Calculated properties

- isolated system of one neutral boron atom and one neutral selenium atom, lowest electronic state found, positive when Se carries the partial positive charge: scalar-relativistic r2SCAN dipole moment (0.1 Å apart) 1.72 D, dipole moment (0.125 Å apart) 1.52 D, dipole moment (0.15 Å apart) 1.22 D, dipole moment (0.2 Å apart) 0.65 D, dipole moment (0.25 Å apart) 0.50 D, dipole moment (0.3 Å apart) 0.48 D
- the gas-phase dissociative electron attachment e⁻ + Hhfac → hfac⁻ + H, parent molecule: hexafluoroacetylacetone (enol), hfac: the neutral radical of the hexafluoroacetylacetonato ligand: PBE0-D3(BJ)//ωB97X-D3(BJ) (remark: not checked against measurements) thermochemical threshold energy at 0 K 0.16 eV
- an isolated pair of neutral Zn and I atoms, lowest electronic state found, the interaction energy over the bare nuclei's repulsion: scalar-relativistic r2SCAN (remark: not checked against measurements) screening function (1.3 Å apart) 0.00251, screening function (1.4 Å apart) 0.00175, screening function (1.5 Å apart) 0.00121, screening function (1.6 Å apart) 0.000805, screening function (1.8 Å apart) 0.000294, screening function (2 Å apart) 2.46e-05
- hydroxylated α-cristobalite SiO2(101) with 4.9 single silanols per nm², reaction O-SiH(NMe2)2* + H2O + H2O → O-SiH(NMe2)(OH)* + HNMe2 + H2O (co-reactant's ligand exchange; following O-H* + SiH(NMe2)3 → O-SiH(NMe2)2* + HNMe2; the grafted Si is bonded to one O of the surface), surface cell area 1.63 nm²: r2SCAN+rVV10 length of the new Si-O bond in the product 1.63 Å